1. amorphous SiO₂ surface bearing 4.1 OH groups per nm², reaction Ru(PhEt)(Et-chd) → Ru(PhEt)* + Et-chd (Ru(PhEt)(Et-chd) = (1-ethyl-1,4-cyclohexadiene)(ethylbenzene)ruthenium) at a full inhibitor layer of acetic acid (bound by AcOH + OH* → C2H3O2* + H2O; 3.4 per nm²), A = 1.45 nm² per cell: optB88-vdW//r2SCAN+rVV10 (remark: not checked against measurements; one patch of a glass that a learned potential made; the slab has a lower form) energy of the separated products relative to the separated reactants 1.97 eV
2. reaction step from Al(CH₃)₂* and RhCl₃* to Al(CH₃)₂Cl* and RhCl₂* on the Rh(111) facet: optB88-vdW//rev-vdW-DF2 (remark: this method puts whole depositions too far uphill) ΔE of reaction with adsorbates at infinite separation -0.01 eV
3. reaction SiI* + H* → HI* + Si* on Mo(321): RPBE//rev-vdW-DF2 (remark: not checked against measurements) ΔE of reaction with adsorbates at infinite separation 0.54 eV
4. a-SiO_x with x = 1.5 (simulation cell: Si₄₄O₆₆), reaction Si-Si + NH3 → Si-NH2 + H-Si of one molecule with one Si-Si bond, attack at Si bearing 2 O and 2 Si, leaving Si bearing 2 O and 2 Si at 102°, 111° and 117° to the reacting bond, one 2.42 Å bond chosen for low transition-state energy: rev-vdW-DF2 on r2SCAN+rVV10 geometries (remark: the same calculation in r2SCAN+rVV10 missed its lab check on reaction energies; the glass is a bond-switching model) ΔE_r with respect to the isolated gas molecule and the empty glass host (exothermic if < 0) -1.06 eV